DFT results

Zn6Hg2S6TeSe (Imm2) | DFT (PBEsol) | hole effective mass (harmonic mean over directions): 0.229 m_e | formation energy referenced to the Amm2 phases of Zn3HgS3Se and Zn3HgS3Te: 1.707 meV atom⁻¹
ScAsS (P4/nmm), (100) surface, 7.3 Å film | DFT-LDA | E_vac − E_CBM: 4.68 eV
CuAgHgSnS2Se2 (P1) | PET-OMAD-S (machine-learned potential) | atomic volume: 23.8 Å³/atom
Au-Ag-Bi-In compound Au6AgBi5In4 (Fmmm) | HSE06 hybrid DFT | ΔHf: 0.05 eV per atom
Ni2AgAl3 (P3m1), (11-20) surface, 6.9 Å film | r2SCAN meta-GGA | mean NN distance: 2.416 Å | height difference between the highest and lowest nuclei in the film: 5.723 Å | shortest interatomic distance: 2.299 Å
strontium palladium zinc silicide (Sr2Pd3ZnSi4) (P-4m2), arsenic incorporated on the silicon sublattice (site 2 of 3), 25% As substitution | r2SCAN meta-GGA | lattice parameter along the a axis: 4.339 Å | c-axis lattice parameter: 10.12 Å | mean distance between the dopant and its 4 nearest neighbours: 2.522 Å | volume change per atom: 2.706 %
double perovskite Ca2CoTeO6, (010)-oriented surface, t_film = 8.4 Å | r2SCAN meta-GGA | net magnetization: 0.37 μB per atom
rubidium potassium bismuth iodide (RbK2BiI6) (R3), indium incorporated on the bismuth sublattice, site fraction 1/4 | DD-r²SCANH | computed maximum gap around the Fermi energy: 4.187 eV | computed occupied-unoccupied gap: 4.187 eV
Cr-Rh-Ni compound CrRh2Ni5 (Pbam) | vdW-DF-C09 | D(E) averaged from about 0.4 eV below to about 0.4 eV above EF: 1.504 states/eV per atom
Cr-Fe-Co compound CrFeCo2 (P4/mmm), neutral iron monovacancy, pure-element reservoirs, 32-atom supercell | MACE-MPA-0 (machine-learned potential) | energy of formation: 1.92 eV
RbNaMg2P2 (P4mm) | r²SCAN+D3(BJ) | static dielectric constant: 12.2
rubidium gadolinium oxide (RbGdO2) (R-3m) | HISS | computed band gap: 5.31 eV
Cu2HgGeSe2Te2 (Fmm2), (110)-oriented surface, t_film = 14.9 Å | HSE06 hybrid DFT (remark: doubtful) | computed direct band gap: 0.572 eV
Ba2N2F (C2/c), (010)-oriented surface, t_film = 8.2 Å | r²SCAN+SOC | ionisation energy: 1.29 eV
Ti-Cr-Ga compound Ti6CrGa5 (Immm) | SevenNet-0 (machine-learned potential) | incompressibility: 119 GPa
Y2GeCl2 (R-3m), two-dimensional (2D) nanosheet, 1L nanosheet | vdW-DF2 | computed direct band gap: 0.720 eV
strontium rhodium fluoride (SrRhF6) (R-3m), (11-20)-oriented surface, t_film = 10.8 Å | HSE06 hybrid DFT | net magnetization: 0.12 μB per atom
Ca2BN2F (Pnma), (001)-oriented surface, t_film = 14.9 Å | DFT (PBEsol) | surface energy: 0.84 J m-2
AgNi2AsO6 (R3), neutral As vacancy, 40-atom cell, from the pure elements | r²SCAN+rVV10 | energy of formation: 7.51 eV
V-Ni compound V2Ni3 (Cmcm) | HSE06 hybrid DFT | computed band gap: 0.00 eV
Zr-Ta-Al compound ZrTa2Al4 (I4/mmm), (101)-oriented surface, t_film = 8.4 Å | mTASK | D(E) averaged from about 0.2 eV below to about 0.2 eV above EF: 0.534 states/eV per atom
tungsten molybdenum vanadium oxide (W2MoVO8) (Cmm2) | DFT (PBEsol) | ΔHf: -2.13 eV per atom
strontium nickel tantalum oxide (Sr2NiTaO6) (I4/m), neutral oxygen monovacancy (6-fold site), 40-atom simulation cell | HSE06 hybrid DFT | D(E) averaged from about 0.4 eV below to about 0.4 eV above EF: 0.080 states/eV per atom | DOS spin polarization near EF: 99.90 % | total spin magnetic moment of the cell: 6 Bohr magnetons | maximum site-projected spin moment: 1.577 Bohr magnetons
zirconium nitride (Zr4N), slab model of the (110) surface, t ≈ 11 Å, outermost Zr atoms replaced with Sn | DFT (PBEsol) | D(E) averaged from about 0.2 eV below to about 0.2 eV above EF: 0.573 states/eV per atom
Y-Cu-Zn compound Y3Cu4Zn2 (C2/m) | DFT-LDA | computed band gap: 0.00 eV
ZnTeMoO6 (P21212), V substituting for Mo, 1 in 4 | r²SCAN+rVV10 | total spin magnetic moment of the cell: 1 Bohr magnetons | maximum site-projected spin moment: 0.212 Bohr magnetons
Lu-Ni-Al compound LuNiAl2 (Cmcm), (001)-oriented surface, t_film = 6.8 Å | PBEsol+DMFT | maximum long-time d-shell magnetic moment in the paramagnetic phase: 0.038 Bohr magnetons | maximum instantaneous local moment of a d shell: 0.992 Bohr magnetons | quasiparticle mass enhancement: 1.054
Pd-Ni-Cu-In compound PdNiCuIn2 (P3m1), (11-20)-oriented surface, t_film = 6.4 Å | MACE-MPA-0 (machine-learned potential) | surface energy: 0.88 J m-2
Ru-Rh-Al compound Ru4RhAl5, slab model of the (110) surface, t_film ≈ 9 Å, surface ∥ parent {310}_cubic, outermost Al → In | vdW-DF3-opt1 | D(E) averaged from about 0.2 eV below to about 0.2 eV above EF: 0.856 states/eV per atom
Hf-Au-Al compound HfAu2Al (P6_3/mmc), (10-10)-oriented surface, t_film = 11.4 Å | BEEF-vdW | vacuum work function: 4.40 eV
Sr-Mg-Sn compound Sr2Mg6Sn3 (P-62m) | vdW-DF2 (remark: doubtful: it includes the strain energy of another functional's geometry) | ΔHf: -0.31 eV per atom
calcium titanium platinum silicide (Ca2TiPt3Si4) (P-4m2) | HSE06 hybrid DFT | D(E) averaged from about 0.4 eV below to about 0.4 eV above EF: 0.363 states/eV per atom